Computed values

We ran r2SCAN on monoclinic SnMgO₂ [No. 11] and found that its computed Eg is 2.1 eV.

When hexagonal CuCo₃ [No. 187] is calculated with MACE-MPA-0 (machine-learned potential), the volume per atom is 11 Å³/atom.

When trigonal Mg₂PbCl₆ [No. 162] is calculated with PBEsol (remark: doubtful), the hole effective mass (harmonic mean over directions) is 1.272 m0.

We ran PBEsol on tetragonal MoNiCuAl [No. 99] (-1% biaxial strain in the (100) plane) and found that its unit cell dimension c is 6.809 Å, its calculated density is 8.148 g/cm³, its ⟨dNN⟩ is 2.503 Å, its d_min(Al–first shell) is 2.436 Å, its maximum first-shell bond length around aluminum is 2.737 Å and its lattice strain Δd/d0 of the (100) planes is 1.081 %.